Computed values

r2SCAN+rVV10 predicts that the (001) Zr₃Ag₄Zn₂ surface (Cccm, orthorhombic) has a surface energy of 1.82 J/m².